Relaxed structures from a DFT study of an N vacancy near the interface of Si3N4 on the polar faces of GaN

They can include metastable forms and reference structures, such as a clean host or a free molecule. Learned potentials proposed many of the starting structures, and made any amorphous part.

A periodic cell (Ga150H42N291Si100, charge +1), relaxed in HSE06:
583
Lattice="11.0371 11.4701 0 -11.9201 11.4701 0 -0.2932 -0.2245 23.9293" pbc="T T T"
H -4.206 10.272 0.014
N -1.721 12.657 0.417
N -1.281 1.229 0.492
N -0.362 18.052 0.533
N 0.006 6.574 0.604
N -2.298 4.385 0.706
N -2.696 15.839 0.671
N 5.672 16.399 0.738
N -0.918 9.598 0.8
N -7.15 11.065 0.778
N -4.902 13.414 0.812
N 6.599 13.407 0.789
N 3.435 14.126 0.787
N 0.359 14.988 0.813
N -5.755 16.428 0.765
N 1.748 20.303 0.838
N -1.346 21.08 0.796
N 0.78 3.538 0.879
N 3.074 5.753 0.892
N -3.174 7.331 0.931
N -6.199 8.051 0.894
N 5.292 8.054 0.926
N 2.192 8.832 0.862
N 7.458 10.372 0.885
N 4.366 11.146 0.923
N -10.209 11.884 0.867
N 1.299 11.864 0.873
N -8.051 14.164 0.854
N 2.637 17.217 0.86
N -3.574 18.796 0.901
N -4.041 10.38 1.002
Ga -3.151 13.934 1.238
Ga -2.227 10.943 1.313
Ga 9.268 10.94 1.325
Ga -0.013 13.106 1.349
Ga 8.328 13.96 1.283
Ga -1.742 19.281 1.342
Ga 0.441 1.658 1.408
Ga 4.777 6.243 1.416
Ga 1.792 7 1.379
Ga -1.348 7.812 1.381
Ga 0.863 10.148 1.41
Ga -5.366 11.721 1.447
Ga -6.199 14.624 1.419
Ga 5.277 14.593 1.407
Ga 2.172 15.52 1.436
Ga -0.929 16.303 1.404
Ga 4.322 17.708 1.415
Ga 1.371 18.475 1.372
Ga 0.427 21.632 1.398
Ga 2.609 4.062 1.487
Ga -0.524 4.838 1.458
Ga -3.646 5.539 1.454
Ga 7.031 8.597 1.52
Ga -7.542 9.317 1.496
Ga 3.946 9.305 1.519
Ga 6.182 11.722 1.477
Ga -8.519 12.35 1.464
Ga 2.941 12.383 1.548
Ga -4.039 16.997 1.455
Ga -4.469 8.598 1.56
N -1.369 7.828 3.33
N -2.247 10.921 3.293
N 9.234 10.92 3.295
N -0.07 13.189 3.327
N -3.105 13.959 3.26
N 8.369 13.96 3.285
N -0.931 16.28 3.324
N 1.267 18.541 3.349
N -1.795 19.295 3.302
N 0.372 1.723 3.367
N 2.584 3.985 3.424
N -0.505 4.809 3.367
N -3.603 5.53 3.374
N 4.833 6.3 3.389
N 1.701 7.072 3.363
N 7.031 8.604 3.431
N -7.556 9.349 3.412
N 3.925 9.352 3.435
N 0.826 10.105 3.377
N 6.135 11.644 3.41
N -5.373 11.651 3.398
N -8.429 12.403 3.412
N -6.249 14.717 3.374
N 5.228 14.702 3.36
N 2.15 15.448 3.384
N -4.024 17.004 3.372
N 4.385 17.767 3.38
N 0.39 21.577 3.369
N -4.469 8.598 3.462
N 3.047 12.411 3.459
Ga 0.818 3.494 4.02
Ga -2.263 4.256 3.997
Ga 3.042 5.793 3.987
Ga -0.042 6.585 4.028
Ga -3.127 7.318 4.02
Ga 2.135 8.844 4.034
Ga -0.942 9.632 3.983
Ga -4.012 10.413 4.005
Ga 7.485 10.4 4.024
Ga -10.218 11.902 4.002
Ga 1.243 11.901 4.007
Ga -1.817 12.691 3.985
Ga 9.664 12.689 4.005
Ga 6.59 13.449 3.977
Ga -4.891 13.452 3.955
Ga -8.001 14.19 4.037
Ga 3.476 14.201 4.048
Ga 0.379 14.958 3.986
Ga -2.69 15.721 3.975
Ga -5.8 16.486 4.021
Ga 5.668 16.48 4.019
Ga 2.593 17.256 3.975
Ga -0.479 18.05 4.01
Ga -3.552 18.79 4.008
Ga 1.694 20.315 4.024
Ga -1.372 21.096 3.976
Ga -6.24 8.068 4.057
Ga 5.256 8.068 4.05
Ga -7.119 11.143 4.058
Ga 4.373 11.14 4.064
N -2.262 4.265 5.942
N -0.949 9.64 5.937
N -1.824 12.688 5.947
N 6.572 13.447 5.938
N -4.907 13.451 5.927
N 0.373 14.975 5.941
N -2.7 15.74 5.926
N 2.581 17.266 5.939
N -3.571 18.808 5.949
N -1.386 21.108 5.935
N -1.38 1.212 5.965
N 0.816 3.502 5.969
N 3.031 5.797 5.95
N -0.063 6.573 5.968
N -3.136 7.333 5.956
N -6.25 8.087 5.988
N 5.242 8.087 5.985
N -9.345 8.866 5.969
N 2.138 8.866 5.978
N -4.021 10.406 5.954
N 7.466 10.402 5.967
N -7.131 11.151 5.999
N 4.359 11.153 6.002
N -10.225 11.918 5.971
N 1.249 11.92 5.968
N -8.01 14.205 5.985
N 3.468 14.211 5.986
N -5.796 16.496 5.962
N 5.676 16.491 5.958
N -0.505 18.046 5.955
Ga 0.387 1.723 6.632
Ga -2.709 2.483 6.594
Ga 2.586 4.018 6.607
Ga -0.495 4.781 6.597
Ga -3.593 5.545 6.565
Ga 4.792 6.294 6.6
Ga 1.718 7.073 6.593
Ga -1.375 7.87 6.598
Ga -4.473 8.618 6.572
Ga 7.012 8.614 6.585
Ga -7.583 9.365 6.609
Ga 3.908 9.362 6.606
Ga -10.666 10.142 6.624
Ga 0.81 10.142 6.619
Ga -2.262 10.907 6.605
Ga 9.225 10.9 6.621
Ga -5.356 11.674 6.594
Ga 6.129 11.668 6.609
Ga -8.467 12.429 6.626
Ga 3.013 12.427 6.616
Ga -0.062 13.199 6.616
Ga -3.154 13.959 6.579
Ga -6.24 14.71 6.594
Ga 5.239 14.706 6.597
Ga 2.135 15.489 6.597
Ga -0.937 16.254 6.584
Ga -4.031 17.02 6.563
Ga 4.343 17.762 6.591
Ga 1.27 18.549 6.589
Ga -1.815 19.34 6.601
N -2.721 2.493 8.543
N -0.489 4.789 8.546
N -3.602 5.564 8.498
N -6.698 6.29 8.536
N 4.786 6.293 8.548
N 1.714 7.081 8.529
N -1.376 7.904 8.543
N -4.487 8.628 8.513
N 6.995 8.63 8.526
N -7.596 9.36 8.547
N 3.899 9.359 8.543
N -3.17 13.977 8.531
N -6.257 14.714 8.546
N 5.225 14.704 8.543
N -0.937 16.27 8.536
N -4.048 17.046 8.502
N 1.263 18.563 8.531
N 0.387 1.728 8.603
N 2.577 4.021 8.563
N -10.668 10.149 8.596
N 0.809 10.15 8.584
N -2.273 10.915 8.562
N 9.214 10.908 8.58
N -5.379 11.668 8.554
N 6.109 11.664 8.567
N -8.478 12.44 8.58
N 3.006 12.437 8.568
N -0.063 13.207 8.583
N 2.127 15.492 8.55
N -1.82 19.377 8.551
Ga -2.276 4.299 9.124
Ga -5.356 5.019 9.141
Ga -0.059 6.603 9.132
Ga -3.149 7.356 9.115
Ga -6.251 8.088 9.125
Ga 5.234 8.083 9.147
Ga -2.725 15.781 9.123
Ga -0.507 18.079 9.143
Ga -3.592 18.831 9.133
Ga -1.392 1.227 9.201
Ga 0.834 3.516 9.243
Ga 3.013 5.802 9.204
Ga -9.353 8.861 9.223
Ga 2.135 8.856 9.191
Ga -4.044 10.401 9.179
Ga 7.442 10.397 9.198
Ga -7.165 11.144 9.171
Ga 4.319 11.142 9.174
Ga -1.845 12.706 9.181
Ga 6.55 13.448 9.192
Ga -4.936 13.453 9.183
Ga -8.026 14.225 9.219
Ga 3.449 14.223 9.202
Ga 0.378 14.994 9.226
Ga -5.799 16.494 9.164
Ga 2.56 17.277 9.183
Ga -0.945 9.681 9.269
Ga -10.216 11.913 9.286
Ga 1.259 11.922 9.256
Ga -1.378 21.147 9.292
N -2.286 4.339 11.046
N -0.074 6.642 11.05
N -3.145 7.38 11.029
N -2.745 15.837 11.046
N -1.419 1.247 11.141
N -5.35 4.992 11.086
N -6.249 8.063 11.059
N 5.24 8.056 11.084
N 2.143 8.832 11.131
N -4.069 10.401 11.145
N -7.215 11.1 11.107
N 4.276 11.101 11.113
N -1.881 12.735 11.119
N -4.947 13.44 11.149
N -5.796 16.47 11.119
N 2.542 17.291 11.124
N -0.527 18.127 11.067
N -3.595 18.87 11.051
N 0.824 3.536 11.239
N 2.999 5.812 11.151
N -9.352 8.843 11.186
N 7.425 10.403 11.169
N 1.263 11.924 11.23
N 6.543 13.437 11.163
N -8.036 14.237 11.175
N 3.44 14.24 11.156
N 0.361 15.021 11.219
N -0.95 9.752 11.294
N -10.21 11.904 11.27
N -1.377 21.218 11.33
Ga -0.525 4.874 11.643
Ga -0.986 16.358 11.647
Ga -2.709 2.568 11.697
Ga -3.617 5.619 11.692
Ga -6.695 6.268 11.659
Ga 4.786 6.269 11.729
Ga -1.399 7.905 11.729
Ga -4.494 8.592 11.685
Ga 6.98 8.603 11.732
Ga -7.564 9.291 11.739
Ga 3.913 9.288 11.735
Ga -5.46 11.635 11.711
Ga 6.03 11.63 11.725
Ga -3.172 14.059 11.681
Ga 5.212 14.701 11.748
Ga -4.072 17.12 11.723
Ga 1.661 7.067 11.795
Ga -2.378 11.021 11.846
Ga 3.037 12.442 11.839
Ga -0.109 13.2 11.814
Ga -6.267 14.7 11.778
Ga 1.212 18.533 11.819
Ga -1.857 19.383 11.762
Ga 0.348 1.723 11.854
Ga 2.597 4.066 11.931
Ga 0.917 10.114 11.918
Ga 9.123 11.008 11.869
Ga -8.436 12.444 11.854
Ga 2.139 15.538 11.88
Ga -10.566 10.117 12.016
H 0.219 1.524 13.399
H 3.337 12.609 13.424
H -0.28 13.039 13.358
N -2.506 2.948 13.548
N -6.488 6.125 13.545
N -5.866 11.477 13.54
H -8.162 12.615 13.453
N -3.069 14.486 13.529
N -0.682 5.199 13.575
N -3.415 5.743 13.603
N 4.998 6.134 13.633
N -1.51 7.796 13.629
N -4.521 8.267 13.57
N 6.945 8.349 13.642
N 5.681 11.48 13.569
N -1.181 16.711 13.579
N -3.886 17.311 13.645
N 1.376 7.166 13.714
N -7.461 8.692 13.738
N 4.03 8.714 13.728
N 0.912 18.622 13.745
N -1.977 19.336 13.675
N 2.94 4.296 13.815
N 1.547 9.868 13.798
N 2.461 15.791 13.755
N -2.968 11.526 13.884
N -6.375 14.616 13.866
N 5.12 14.635 13.852
H -0.02 4.532 14
N -9.958 9.833 13.996
N 8.588 11.477 13.967
H -0.512 16.053 14.001
Si -2.319 4.572 14.066
Si -3.116 7.382 14.116
H -7.251 9.627 14.118
H 4.236 9.652 14.099
H -5.402 14.845 14.093
H 6.083 14.92 14.062
Si -2.83 16.096 14.074
Si -6.019 7.622 14.164
Si 5.458 7.651 14.234
Si -3.575 18.941 14.206
Si -0.223 6.83 14.253
Si 4.061 16.165 14.292
Si -0.71 18.339 14.273
Si 2.339 8.394 14.438
H -2.196 11.064 14.444
H -0.039 14.211 14.397
Si -7.376 16.137 14.369
H 0.449 2.659 14.489
H 9.323 10.976 14.511
Si 5.184 12.842 14.545
Si 1.902 19.823 14.488
Si -4.562 11.199 14.604
Si -6.384 12.806 14.56
Si 6.967 11.19 14.659
Si -3.164 13.229 14.666
Si 8.419 13.199 14.717
Si 0.788 10.681 15.015
N 0.078 14.918 15.127
N 0.548 3.417 15.165
Si 1.707 15.414 15.229
Si 2.164 3.931 15.283
Si -10.626 10.603 15.3
N -4.725 12.859 15.273
N 6.827 12.878 15.278
N 1.052 12.341 15.371
N -0.912 10.771 15.456
N -10.443 12.278 15.571
N -2.265 4.347 15.738
N -2.763 15.854 15.739
N -1.29 22.13 15.738
N -3.072 7.766 15.823
N -1.883 13.378 15.83
N 2.921 14.251 15.772
N -1.385 1.869 15.945
N -5.83 7.648 15.875
N -4.911 10.164 15.898
N -7.307 11.927 15.9
N 4.229 12.042 15.886
N -8.582 14.219 15.873
N -3.523 19.365 15.945
N -0.374 6.769 16.006
N 5.638 7.712 15.952
N 6.614 10.269 16.049
N 4.2 16.389 16.007
N -0.865 18.272 16.029
N 2.738 8.102 16.125
Si -0.586 12.353 16.133
Si -1.358 14.978 16.129
N -7.223 16.297 16.105
Si -0.856 3.498 16.19
Si 2.552 12.683 16.158
N 2.321 19.507 16.178
Si -0.141 0.814 16.339
H -2.46 5.131 16.341
Si -8.925 12.655 16.303
N 1.946 5.276 16.418
Si -4.47 8.565 16.402
H -2.925 16.633 16.362
N 1.498 16.699 16.421
Si 6.962 8.641 16.56
N 1.13 10.008 16.551
Si -1.696 7.547 16.813
H 6.205 13.757 16.773
Si 4.148 14.88 16.809
Si -7.132 7.918 16.885
Si 4.269 7.974 16.909
N -10.24 10.021 16.946
Si -6.238 10.851 16.891
Si 5.209 10.944 16.914
Si -2.154 19.049 16.933
Si -7.401 14.808 16.998
Si -0.467 10.234 17.068
H -5.543 13.505 17.054
Si 0.042 17.214 17.132
Si 3.437 5.4 17.205
Si 0.528 5.821 17.211
Si 2.992 16.843 17.211
Si -0.853 21.671 17.346
Si 2.424 9.434 17.399
N 4.18 9.666 17.366
N 5.509 14.123 17.442
N -7.26 9.564 17.514
N -0.389 4.23 17.642
Si -8.992 9.152 17.604
N -0.873 15.677 17.585
N -1.296 8.952 17.705
N -6.253 13.81 17.726
H -4.581 6.042 17.796
N -0.615 11.816 17.821
N 2.117 12.754 17.814
N -9.345 12.828 17.951
H -5.124 17.582 17.982
N -1.689 20.402 17.981
N -0.241 0.295 18.082
N -1.994 6.463 18.092
N 4.004 6.707 18.115
N -4.418 8.743 18.121
N -5.109 11.565 18.137
H 1.296 12.207 18.059
N -2.523 17.875 18.113
N 3.622 18.146 18.096
N 3.492 4.014 18.23
N 3.177 15.393 18.16
N 6.898 8.851 18.309
N 6.109 11.668 18.38
H -9.831 12.067 18.397
H -3.079 13.554 18.509
N 0.2 18.188 18.564
N 0.691 6.876 18.687
Si -3.466 6.027 18.76
Si -4.133 10.348 18.832
Si 5.567 13.233 18.897
Si 2.407 14.056 18.86
Si -3.977 17.489 18.9
Si -9.246 14.196 18.967
Si -1.845 15.311 19.036
Si -1.372 3.911 19.077
Si 7.079 10.398 19.075
Si -6.017 12.711 19.136
N -2.245 13.635 19.088
N -1.814 2.231 19.253
N -9.362 8.814 19.345
Si -1.508 12.096 19.334
Si -1.282 17.862 19.338
N -3.048 4.498 19.378
Si -0.843 6.57 19.408
Si -1.395 9.292 19.395
N -2.521 10.667 19.381
N -3.524 15.901 19.385
Si -1.099 0.697 19.54
H -2.752 2.26 19.644
Si 1.886 10.063 19.645
Si -4.971 8.11 19.692
Si -1.746 20.677 19.687
Si 4.272 6.103 19.79
N 8.915 10.632 19.784
N 3.859 13.407 19.76
Si 3.847 17.744 19.813
N 0.091 9.945 19.852
N -6.939 11.37 19.948
Si 1.182 18.702 19.938
N 1.292 2.973 20
Si 6.467 8.163 19.966
N 3.848 10.476 20.024
N 1.196 14.437 20.026
N -0.873 16.331 20.046
N -0.493 5.013 20.084
N -8.093 13.737 20.132
N -3.966 6.841 20.226
N -6.445 16.276 20.154
N 4.985 16.351 20.176
N 2.16 17.296 20.243
Si 1.611 7.131 20.264
N -6.567 7.9 20.267
N -1.575 7.857 20.292
N -4.825 9.735 20.293
N 6.158 14.072 20.272
N -1.859 19.121 20.293
N 2.562 5.694 20.375
N 4.91 7.646 20.384
N 2.373 8.584 20.428
N 1.736 11.747 20.414
N -5.483 13.868 20.37
Si -4.771 15.434 20.443
N -4.34 18.395 20.357
Si -4.33 4.243 20.456
N -9.761 11.751 20.523
N 6.666 9.777 20.627
Si -9.726 10.026 20.598
Si 0.821 16.061 20.596
N -0.439 21.326 20.622
Si 1.13 4.583 20.671
H -0.072 10.47 20.709
Si 3.395 11.912 20.663
Si 4.567 14.736 20.686
Si -6.676 9.723 20.798
Si -8.129 12.172 20.806
Si -6.978 14.762 20.777
Si 3.95 9.015 20.907
Si 0.752 12.966 21.021
Si 1.175 1.567 21.099
N -0.885 12.36 21.062
H -0.784 22.138 21.146
N -0.432 0.895 21.236
Si -2.766 7.393 21.449
Si 8.112 10.187 21.454
Si -3.029 18.795 21.472
N 0.351 18.778 21.586
H -0.205 19.632 21.568
N 0.575 7.259 21.718
H 0.214 8.203 21.668
N -8.311 9.851 21.679
Si -4.199 10.077 21.894
N -3.512 11.72 22.111
N 8.095 11.789 22.138
N -4.142 4.338 22.2
N -4.509 15.709 22.174
N -3.221 20.307 22.232
N -3.288 8.723 22.328
N 4.083 14.919 22.312
N 0.424 16.213 22.302
N 0.745 4.793 22.37
N -1.978 6.007 22.378
N -5.922 10.135 22.387
N 3.662 12.238 22.36
H -4.313 12.292 22.395
N -7.348 15.053 22.428
N -2.281 17.42 22.352
H -6.179 6.002 22.539
H 5.551 6.066 22.545
N -7.826 12.379 22.479
Si -2.063 12.672 22.453
N 1.255 13.639 22.54
N -1.749 14.446 22.503
Si -1.579 1.298 22.594
N 1.713 2.289 22.571
N -1.34 3.039 22.566
N 4.164 9.332 22.558
Si -0.245 6.159 22.735
H 7.26 12.055 22.659
Si -0.511 17.626 22.65
Si -2.9 15.804 22.828
Si -2.527 4.389 22.871
Si -6.084 16.147 22.946
Si 5.291 16.118 22.925
Si -7.398 10.802 22.96
Si 2.984 13.734 23.006
Si -0.018 14.744 23.021
Si 0.408 3.328 23.094
Si -8.455 13.849 23.066
Si 3.963 10.797 23.172
H -1.28 9.353 23.712
H 1.51 20.078 23.748
H -1.736 20.823 23.705
H -6.455 7.886 23.806
H 4.92 7.974 23.841
H 1.986 8.6 23.775
H 7.136 10.047 23.805
H -3.909 18.644 23.818
H -3.504 7.266 23.851
